Computed values

initially bare CoSi2(111), ending in a Si-Co-Si trilayer, after adsorbing 3.6 H per nm², 1.10 nm² surface cell
functional: r2SCAN+rVV10
remark: from a provisional projection
mean H-Co ICOHP (added H bonded to 1 Co and 1 Si): -1.65 eV
mean H-Co bond order ICOBI (added H bonded to 1 Co and 1 Si): 0.24
mean H-Si ICOHP (added H bonded to 1 Co and 1 Si): -3.73 eV
mean H-Si bond order ICOBI (added H bonded to 1 Co and 1 Si): 0.48